Simulation summary

derived from HSE06, and from a hydrogen-like model (on r2SCAN+rVV10's band mass), and from the study of a defect (r2SCAN+rVV10, against HSE06's band edges) run on magnesium indium tin arsenide Mg3In2Sn3As8 in P-42m, point defect Ge(In) finished: formation energy of the ionised germanium dopant for a Fermi level at the conduction band edge = -0.66 eV
r²SCAN run on NiAs-type BaO in P63/mmc finished: ρ = 6.20 g/cm^3, energy above the lowest-energy combination of other phases = 15 meV/atom, cohesive energy = 5.18 eV atom⁻¹ [experiment: BaO (Fm-3m): density 5.992 g/cm³, cohesive energy 983 kJ/mol, or 5.09 eV per atom (298.15 K, enthalpy of atomisation at 298 K)]